Q: What does r²SCAN give for a neutral Pd-on-P antisite defect (PdP) in CrPt4PdP (chromium platinum palladium phosphide) (No. 123) (28-atom cell, from the pure elements)?
A: The E_f is 3.09 eV.

Task: estimate the PET-OMat-S (machine-learned potential) result for Nb at the Ti position (NbTi) (12-fold site) in Ti-W compound TiW (No. 146) (1 in 16).
Answer: substitution energy 0.19 eV

Q: What does HSE give for the Ca-Ni-Pd-Ga compound CaNiPd3Ga6 (No. 187)?
A: The calculated energy gap is 0.00 eV.

Q: What does HSE give for Sc2InAlN4 (P4mm)?
A: The calculated largest gap near EF is 1.254 eV and the calculated E_gap (HOMO-LUMO) is 1.254 eV.

Q: What does HSE12s give for TaNb3Au8 (Immm)?
A: The density of states within about 0.4 eV of the Fermi energy is 0.239 states/eV per atom and the ΔE_mix vs. P6/mmm NbAu2 and P6/mmm TaAu2 is -3.408 meV per atom.

Task: estimate the GGA-PBEsol result for HgTlCl (P4/nmm).
Answer: min. optical phonon freq. at Γ (imag. as negative) 17.66 cm-1

Q: What does MS-B86bl give for TaWSSe3 (P3m1)?
A: The density of states within about 0.4 eV of the Fermi energy is 0.350 states/eV per atom.

Q: What does r²SCAN give for the Ca-Hf-Ir compound Ca2HfIr3 (No. 194)?
A: The density of states within about 0.4 eV of the Fermi energy is 0.614 states/eV per atom.

Task: estimate the HSE result for a slab cut parallel to the (10-10) plane of Mg-Ir-Sn compound MgIr2Sn2 (about 12 Å thick (on the ordered crystal's own axes)).
Answer: density of states within about 0.2 eV of the Fermi energy 0.363 states/eV per atom

Q: What does r²SCAN give for P at the Se position (PSe) (site 4 of 4) in ordered Sn0.25Ge0.75Se2 (No. 5) (1 in 24)?
A: The net spin magnetisation per cell is 1 μ_B and the maximum spin magnetic moment on a single atom is 0.461 μ_B.

Task: estimate the r²SCAN result for Na at the K position (NaK) in K2CuSb (potassium copper antimonide) (No. 63) (1 in 16).
Answer: calculated largest gap near EF 1.279 eV and calculated E_gap (HOMO-LUMO) 1.279 eV

Q: What does vdW-DF3-opt1 give for MoN (P63/mmc)?
A: The density of states within about 0.4 eV of the Fermi energy is 0.422 states/eV per atom.